DFT results

Q: What does PBEsol give for tetragonal BaFe₂HfO₆ in P4/mmm, tetragonal?
A: The density ρ is 8.234 g/cm³, the average nearest-neighbor distance is 2.012 angstrom, the unit cell dimension a is 3.756 angstrom, the lattice parameter c is 7.484 angstrom and the mean distance d_avg of the 6 nearest atoms from the Fe site is 1.896 angstrom.